Computed values

Compound & Space group & Method & Remark & Density [g/cm3] \\
\hline
NdSbTe & P4/nmm & r²SCAN+rVV10 & - & 7.34 \\
DyNiAl & P$\bar{6}$2m & r2SCAN & - & 7.72 \\
Mn$_3$FeS$_4$ & P$\bar{4}$3m & r2SCAN & - & 3.28 \\
Ti$_4$SnTe$_8$ & F$\bar{4}$3m & r²SCAN+rVV10 & - & 5.94 \\
Al$_2$SnSe$_4$ & Cccm & r²SCAN+rVV10 & - & 4.56 \\
Sm$_5$Tl$_3$ & I4/mcm & r2SCAN & - & 9.48 \\
Ni3Pd & Pmm2 & r2SCAN & - & 9.88 \\
Ti$_6$NbGa$_5$ & Immm & r2SCAN & elastically unstable & 6.36 \\